Within r²SCAN, Li2NpSnSe4 (P2/m, no. 10) is found to have a nearest neighbours (Np–Se) of 2.79 Å, a nearest neighbours (Li–Se) of 2.83 Å and a nearest neighbours (Sn–Se) of 2.95 Å.